First-principles data

compound  symmetry  case  method  remark  ¹⁷O A-tensor eigenvalue of smallest magnitude [MHz]  intermediate-magnitude principal value of the ¹⁷O hyperfine tensor [MHz]  ¹⁷O A-tensor eigenvalue of largest magnitude [MHz]  core-polarisation term of the isotropic ¹⁷O HFCC [MHz]
theta-Al2O3  -  Hf_Al defect, charge 0, spin 1/2, on the Al site with 6 O at a mean 1.93 Å, about Cs symmetry, nucleus: O with 3 Al at 1.80 to 1.99 Å and 1 Hf at 2.25 Å, 2.25 Å from the atom with the most spin, mean of 2 alike  DFT-HSE06  -  -11.6  -12.0  -15.4  0.43
low quartz (SiO2)  -  Ag_Si defect, charge +1, spin 1, about C1 symmetry, nucleus: O with 2 Si at 1.60 to 1.62 Å, 5.35 Å from the atom with the most spin  DFT-HSE06  a lower, rearranged state exists; may be spin-contaminated  4.51  4.62  -11.7  4.41
A-La2O3  -  nearest-neighbor Si_La–N_O pair, charge -1, spin 1/2, on the O site with 4 La at a mean 2.39 Å, about C1 symmetry, nucleus: O with 4 La at 2.32 to 2.42 Å, 4.61 Å from the atom with the most spin  DFT-HSE06  this charge is never the stable one; the cell is far too small for this state  1.58  1.81  -10.7  2.90
bixbyite In2O3  Ia-3  Bi_In defect, charge +1, spin 1/2, on the In site with 6 O at a mean 2.19 Å, about C2 symmetry, nucleus: O with 3 In at 2.16 to 2.25 Å and 1 Bi at 2.25 Å, 2.25 Å from the atom with the most spin, mean of 2 alike  DFT-HSE06  -  -21.2  -21.3  -79.3  16.2
monoclinic ZrO2  P21/c  nearest-neighbor V_O–Si_Zr pair, charge +1, spin 1/2, on the O site with 3 Zr at a mean 2.09 Å, about C1 symmetry, nucleus: O with 4 Zr at 2.16 to 2.35 Å, 5.96 Å from the atom with the most spin  DFT-HSE06  this charge is never the stable one  -16.9  -17.0  -20.8  0.60
MgO  -  S_O defect, charge +3, spin 1/2, about C1 symmetry, nucleus: O with 6 Mg at 2.07 to 2.14 Å, 5.51 Å from the atom with the most spin  DFT-HSE06  this charge is never the stable one  2.03  2.06  -9.72  3.22
C-type Y2O3  -  nearest-neighbor N_O–Ge_Y pair, charge -1, spin 1/2, on the Y site with 6 O at a mean 2.28 Å, about C1 symmetry, nucleus: O with 3 Y at 2.15 to 2.21 Å, 2.84 Å from the atom with the most spin  DFT-HSE06  this charge is never the stable one  -8.29  -8.38  -15.2  1.52
InGaZnO4  P2/m  gallium-site vanadium, Ga and Zn ordered in rows, charge 0, spin 1, about Cs symmetry, nucleus: O with 1 V at 1.89 Å, 2 Zn at 1.98 Å and 1 Ga at 2.15 Å, 1.89 Å from the atom with the most spin  DFT-HSE06  -  -1.04  4.60  6.21  -0.41
m-HfO2  -  nearest-neighbor H_i–Ba_Hf pair, charge 0, spin 1/2, about C1 symmetry, nucleus: O with 3 Hf at 2.05 to 2.12 Å, 2.65 Å from the atom with the most spin  DFT-HSE06  this charge is never the stable one  -2.22  -2.36  -15.2  3.40
ordered Hf0.5Zr0.5O2  Pc  Au_Hf defect, polar orthorhombic phase, Hf and Zr in alternate (001) planes, charge 0, spin 1/2, about C1 symmetry, nucleus: O with 2 Hf at 2.04 to 2.12 Å and 1 Zr at 2.16 Å, 2.52 Å from the atom with the most spin  DFT-HSE06  -  -1.69  -1.86  -28.9  7.59
tetragonal SrTiO3  -  Tc_Ti defect, charge +2, spin 1/2, about C1 symmetry, nucleus: O with 1 Ti at 1.96 Å, 1 Tc at 1.98 Å and 2 Sr at 2.73 to 2.75 Å, 1.98 Å from the atom with the most spin  DFT-HSE06  some of the distortion may be the host's own  6.22  6.39  -17.6  5.84
beta-Ga2O3  C2/m  Ca on Ga's site next to In on Ga's site, charge 0, spin 1/2, on the Ga site with 6 O at a mean 2.00 Å and the Ga site with 6 O at a mean 2.00 Å, about C1 symmetry, nucleus: O with 3 Ga at 1.86 to 1.95 Å, 2.76 Å from the atom with the most spin  DFT-HSE06  -  -0.61  -0.90  -23.0  5.92
rutile SnO2  -  Zn_Sn defect, charge -1, spin 1/2, about Cs symmetry, nucleus: O with 2 Sn at 2.13 to 2.16 Å and 1 Zn at 2.28 Å, with the most spin  DFT-HSE06  -  81.3  83.4  -317  114